DFT (r2SCAN) predicts that monoclinic Pb₂Cu(PO₄)₂ in C2/m, no. 12 has an electron band mass of 11.00 m₀.
r²SCAN+rVV10 predicts that monoclinic Tl₂TeI₄Cl₂ in C2/m, no. 12 has an electron band mass of 0.42 m₀.
DFT (r2SCAN) predicts that tetragonal SrEuAg₂Te₂F₂ in P4mm, no. 99 has an electron band mass of 0.26 m₀.
r²SCAN+rVV10 gives orthorhombic YCuSnTe₃ in Cmcm, no. 63 an electron band mass of 0.40 m₀.
r²SCAN+rVV10 gives orthorhombic FrK₃S₂ in Pmc2₁, no. 26 an electron band mass of 0.31 m₀.
r²SCAN+rVV10 predicts that CsKSiSe3 in C2/m has an electron band mass of 0.94 m₀.
r²SCAN+rVV10 gives monoclinic KSbS₃ in P2₁, no. 4 an electron band mass of 0.74 m₀.
DFT (r2SCAN) gives tetragonal CsK₂ZnH₅ in I4/mcm, no. 140 an electron band mass of 0.64 m₀.
DFT (r2SCAN) gives Ca2AcSbO6 in Pc an electron band mass of 0.47 m₀.
DFT (r2SCAN) predicts that rhombohedral NaCuF₂ in R3̄m, no. 166 has an electron band mass of 1.20 m₀.
r²SCAN+rVV10 predicts that trigonal Ba₃Sb₂ in P3̄m1, no. 164 has an electron band mass of 0.40 m₀.
DFT (r2SCAN) gives Cs3Tl2PuO6 in C2/m an electron band mass of 6.00 m₀.